DFT results

According to r²SCAN, an In atom (with a share of the trapped electrons; neighbours O at 2.12, 2.15 and 2.23 Å; nearest metal Ga at 2.72 Å; 3.9 Å from the defect) at an O vacancy holding one H (charge -1; as H on metal; the missing O was bonded to 2 In and 1 Ga; nearest metals Ga at 1.8 Å, In at 2.2 Å, In at 2.5 Å, Ga at 3.2 Å and In at 3.5 Å) in amorphous InGaZnO4 of low density (5.24 g/cm³) (remark: such values missed their lab check, which had only other elements; a learned potential made the glass; metals trap two of the electrons, and in HSE06 such forms are almost never as stable as charge +1; includes a lasting rearrangement of the glass) has a quadrupole coupling C_Q of ¹¹⁵In of -306 MHz and a field-gradient asymmetry η of 0.74.
At the ωB97M-V//r²SCAN+rVV10 with a CCSD(T) cluster correction level, the reaction O-H* + (O)2ZrCl2* → (O)3ZrCl* + HCl (later ligand exchange; following O-H* + ZrCl4 → O-ZrCl3* + HCl and then O-H* + O-ZrCl3* → (O)2ZrCl2* + HCl; the grafted Zr is bonded to two O and one OH of the surface) on OH-covered a-SiO$_{2}$ with 4.1 OH nm⁻² (surface cell area 1.45 nm²) (remark: r2SCAN+rVV10 missed its lab check on barriers; one patch of a glass that a learned potential made) shows an activation barrier of 0.91 eV, a reverse barrier (from the adsorbed products) of 0.19 eV and an overall barrier (largest rise from any state to a later one, desorption included) of 1.22 eV.